DFT results

compound & symmetry & functional & result \\
\hline
Mo$_{3}$S$_{6}$Br$_{2}$ & Amm2 & DD-r2SCANH with spin-orbit coupling & excess of the least direct gap over the band gap by DD-r2SCANH 0.69 eV \\
Cd$_{2}$Ir$_{4}$B$_{3}$ & Pmm2 & r2SCAN+rVV10 & volume 13.0 Å³/atom \\